[r²SCAN+rVV10] cubic GeTe (100) grown on rhombohedral CuAlO2 (01-12): work of separation (WoS) = 0.552 J/m^2, shortest nearest-neighbor distance across the interface = 3.13 Å, interface dipole = -0.0959 eV
[r²SCAN+rVV10] Mo(110) on LaPO4(010) (monazite structure) (remark: this method failed a lab check: a work of adhesion's change between two substrates): interfacial cleavage energy = 0.970 J/m^2, effective work of adhesion min(W_sep, 2γ_metal) = 0.966 J/m^2, θc = 136 degrees
[r²SCAN+rVV10] W (110)–ZrO2-terminated BaZrO3 (001) interface (remark: this method failed a lab check: a work of adhesion's change between two substrates): interfacial cleavage energy = 1.66 J/m^2, effective work of adhesion min(W_sep, 2γ_metal) = 1.66 J/m^2, θc = 125 degrees
[r²SCAN+rVV10] cubic TiIr3 (100) grown on cubic CdF2 (111), fit 3 (remark: this method failed a lab check: work of separation): work of separation (WoS) = 1.63 J/m^2
[r²SCAN+rVV10] F-43m CdSe(100) on Fm-3m SrS(100): work of separation (WoS) = 0.716 J/m^2, shortest nearest-neighbor distance across the interface = 2.61 Å, interface dipole = 1.34 eV
[r²SCAN+rVV10] Fm-3m Al(100) on Fm-3m ScB12(100), fit 2: work of separation (WoS) = 2.61 J/m^2, shortest nearest-neighbor distance across the interface = 2.13 Å, ΔΦ (Al relative to ScB12) = -0.574 eV
[r²SCAN+rVV10] cubic GaN (110) grown on hexagonal BN (0001): work of separation (WoS) = 0.374 J/m^2, shortest nearest-neighbor distance across the interface = 3.21 Å, interface dipole = 0.331 eV
[r²SCAN+rVV10] cubic PrCd (111) grown on hexagonal AlN (0001)B, fit 3 (remark: this method failed a lab check: work of separation): work of separation (WoS) = 2.66 J/m^2
[r²SCAN+rVV10] tetragonal HfO2 (101) grown on hexagonal WS2 (0001): work of separation (WoS) = 0.354 J/m^2, shortest nearest-neighbor distance across the interface = 2.92 Å, interface dipole = 0.0803 eV
[r²SCAN+rVV10] P42/mnm ZnF2(100) on C2/c LuNbO4(110): work of separation (WoS) = 1.23 J/m^2, shortest nearest-neighbor distance across the interface = 1.93 Å, interface dipole = 1.33 eV
[r²SCAN+rVV10] rhombohedral AlF3 (01-12) grown on cubic CdTe (110): work of separation (WoS) = 0.313 J/m^2, shortest nearest-neighbor distance across the interface = 2.35 Å, interface dipole = 0.837 eV
[r²SCAN+rVV10] I-42m Cu2HgSiTe4(001) on F-43m BeSe(110): work of separation (WoS) = 0.207 J/m^2, shortest nearest-neighbor distance across the interface = 2.60 Å, interface dipole = 0.368 eV